Calculated properties

With optB88-vdW//r²SCAN+rVV10, we obtain for the reaction [C4H9N]H* + HfCl4 → [C4H9N]HfCl3* + HCl at a full inhibitor layer of butylamine (bound by BuNH2 → C4H10N* + ½ H2; 6.1 per nm²) on bare tungsten(110) (slab cell with a surface area of 1.48 nm²) (remark: not checked against measurements; from a constrained structure, not a true saddle) a transition-state energy (relative to the separated reactants) of 4.37 eV and an activation barrier (from the adsorbed state) of 4.83 eV.
With rev-vdW-DF2//r²SCAN+rVV10, we obtain for the reaction Mo(PhEt)2 → C16H19Mo* + H* (by C-H scission, on the surface's metal atoms; Mo(PhEt)2 = bis(ethylbenzene)molybdenum) at a full inhibitor layer of acetylacetone (enol) (bound by Hacac → C5H7O2* + ½ H2; 3.4 per nm²), less one molecule per cell, on pristine TiN(100) (slab cell with a surface area of 1.78 nm²) (remark: not checked against measurements; its electronic state is in doubt) a transition-state energy (relative to the separated reactants) of 1.60 eV, an activation barrier (from the adsorbed state) of 2.22 eV and a shift of the transition-state energy by the inhibitor (inhibited less uninhibited surface, each at its best site) of 1.41 eV.
With r²SCAN+rVV10, we obtain for the reaction Hf(OtBu)4 → C16H35HfO4* + H* (by C-H scission; Hf(OtBu)4 = tetrakis(tert-butoxo)hafnium) at a full inhibitor layer of aniline (bound by aniline → C6H6N* + ½ H2; 5.4 per nm²) on bare Cu(111) (1.48 nm² cell) (remark: not checked against measurements; a surface atom is drawn up, over an unknown barrier; from a constrained structure, not a true saddle) a transition-state energy (relative to the separated reactants) of 2.98 eV, an activation barrier (from the adsorbed state) of 3.70 eV and a shift of the transition-state energy by the inhibitor (inhibited less uninhibited surface, each at its best site) of 3.32 eV.
With r²SCAN+rVV10, we obtain for the reaction Ru(PhEt)(Et-chd) → Ru(PhEt)* + Et-chd* (Ru(PhEt)(Et-chd) = (1-ethyl-1,4-cyclohexadiene)(ethylbenzene)ruthenium) at a full inhibitor layer of butylphosphonic acid (bound by BuPO3H2 → PC4H10O3* + ½ H2; 5.7 per nm²) on bare ruthenium(0001) (slab cell with a surface area of 1.57 nm²) (remark: not checked against measurements; a surface atom is drawn up, over an unknown barrier; from a constrained structure, not a true saddle; its electronic state is in doubt; the reference layer relaxed to a lower form) a transition-state energy (relative to the separated reactants) of 6.82 eV and a shift of the transition-state energy by the inhibitor (inhibited less uninhibited surface, each at its best site) of 8.93 eV.
Calculations on the reaction O-H* + Ru(tmm)(CO)3 → O-Ru(CO)3(tmm·H)* (Ru(tmm)(CO)3 = tricarbonyl(trimethylenemethane)ruthenium) at a full inhibitor layer of methanesulfonic acid (bound by MeSO3H + OH* → CH3SO3* + H2O; 0.7 per nm²) on methylated amorphous SiO2 (a model of SiOCH), with 2.8 Si-CH3 and 1.4 OH per nm² (1.45 nm² cell) with r²SCAN+rVV10 (remark: not checked against measurements; one patch of a glass that a learned potential made; the slab may have a lower form) yield a transition-state energy (relative to the separated reactants) of 1.97 eV, an activation barrier (from the adsorbed state) of 2.45 eV, a shift of the transition-state energy by the inhibitor (inhibited less uninhibited surface, each at its best site) of 1.52 eV and a reaction energy (from the separated reactants to the adsorbed products) of 0.94 eV.
With rev-vdW-DF2//r²SCAN+rVV10, we obtain for the reaction O-H* + MoCp2H2 → O-MoH2(C5H5)* + CpH (MoCp2H2 = bis(cyclopentadienyl)dihydridomolybdenum) at a full inhibitor layer of aniline (bound by aniline + OH* → C6H6N* + H2O; 4.5 per nm²), less one molecule per cell, on amorphous Al$_2$O$_3$ film surface with an areal OH density of 7.2/nm² (slab cell with a surface area of 1.11 nm²) (remark: not checked against measurements; from a constrained structure, not a true saddle; one patch of a glass that a learned potential made; the slab has a lower form) a transition-state energy (relative to the separated reactants) of 5.59 eV, an activation barrier (from the adsorbed state) of 6.17 eV and a shift of the transition-state energy by the inhibitor (inhibited less uninhibited surface, each at its best site) of 4.95 eV.
With r²SCAN+rVV10, we obtain for the reaction [C5H7O2]* + HfI4 → I* + [C5H7O2]HfI3 at a full inhibitor layer of acetylacetone (enol) (bound by Hacac + NH2* → C5H7O2* + NH3; 3.4 per nm²) on amorphous Si3N4 with 4.3 NH2 and 4.3 NH per nm² (1.16 nm² cell) (remark: not checked against measurements; a higher saddle may lie on the way; its edge-sharing tetrahedra may be unusually reactive; one patch of a glass that a learned potential made; the slab has a lower form) a transition-state energy (relative to the separated reactants) of 2.34 eV and an activation barrier (from the adsorbed state) of 3.88 eV.
Calculations on the reaction Hf(NMe2)4 → HfC8H24N4(H)* (in which the surface's O-H bond parts, with what it took from the surface in brackets; Hf(NMe2)4 = tetrakis(dimethylamido)hafnium) at a full inhibitor layer of pivalic acid (bound by tBuCOOH + OH* → C5H9O2* + H2O; 3.3 per nm²), less one molecule per cell, on amorphous HfO$_2$ film surface with an areal OH density of 6.7/nm² (slab cell with a surface area of 1.19 nm²) with ωB97M-V//r²SCAN+rVV10 (remark: not checked against measurements; an unconfirmed saddle; one patch of a glass that a learned potential made) yield a transition-state energy (relative to the separated reactants) of -0.31 eV, an activation barrier (from the adsorbed state) of 0.87 eV and a shift of the transition-state energy by the inhibitor (inhibited less uninhibited surface, each at its best site) of 2.33 eV.
With optB88-vdW//r²SCAN+rVV10, we obtain for the reaction Ru(EtCp)2 → C14H17Ru* + H* (by C-H scission; Ru(EtCp)2 = bis(ethylcyclopentadienyl)ruthenium) at a full inhibitor layer of ethanol (bound by EtOH → C2H5O* + ½ H2; 5.9 per nm²) on bare molybdenum(110) (slab cell with a surface area of 1.54 nm²) (remark: not checked against measurements; an unconfirmed saddle) a transition-state energy (relative to the separated reactants) of 0.70 eV, an activation barrier (from the adsorbed state) of 1.54 eV and a shift of the transition-state energy by the inhibitor (inhibited less uninhibited surface, each at its best site) of 3.19 eV.
Calculations on the reaction O-H* + Ru(tmm)(CO)3 → O-Ru(CO)3(tmm·H)* (Ru(tmm)(CO)3 = tricarbonyl(trimethylenemethane)ruthenium) at a full inhibitor layer of acetic acid (bound by AcOH + OH* → C2H3O2* + H2O; 3.4 per nm²) on amorphous WO3 with 4.1 OH per nm² (a model of tungsten's native oxide) (1.46 nm² cell) with rev-vdW-DF2//r²SCAN+rVV10 (remark: not checked against measurements; an unconfirmed saddle; one patch of a glass that a learned potential made) yield a transition-state energy (relative to the separated reactants) of 0.90 eV, an activation barrier (from the adsorbed state) of 1.54 eV and a shift of the transition-state energy by the inhibitor (inhibited less uninhibited surface, each at its best site) of 0.55 eV.
Calculations on the reaction O-[C3H9Si]* + MoO2Cl2 → O-MoOCl2(O[C3H9Si])* at a full inhibitor layer of (dimethylamino)trimethylsilane (bound by SiMe3(NMe2) + H* → SiC3H9* + C2H7N; 3.4 per nm²) on amorphous TiO$_2$ film surface with an areal OH density of 4.1/nm² (slab cell with a surface area of 1.46 nm²) with rev-vdW-DF2//r²SCAN+rVV10 (remark: not checked against measurements; one patch of a glass that a learned potential made) yield a transition-state energy (relative to the separated reactants) of 0.90 eV, an activation barrier (from the adsorbed state) of 1.31 eV and a reaction energy (from the separated reactants to the adsorbed products) of -0.40 eV.
Calculations on the reaction Ru(acac)2(CO)2 → Ru(acac)(CO)2* + acac* (Ru(acac)2(CO)2 = bis(acetylacetonato)dicarbonylruthenium) on amorphous Ta$_2$O$_5$ film surface with an areal OH density of 4.7/nm² (slab cell with a surface area of 1.27 nm²) with ωB97M-V//r²SCAN+rVV10 (remark: r2SCAN+rVV10 missed its lab check on barriers; from a constrained structure, not a true saddle; one patch of a glass that a learned potential made; the slab has a lower form) yield a transition-state energy (relative to the separated reactants) of 0.43 eV.